DFT results

Sc2Br4ICl in Cm by LDA (VWN) (remark: doubtful: it includes the strain energy of another functional's geometry) → energy of mixing from ScBr2I and ScBr2Cl in the C2/m structure 2.152 meV/atom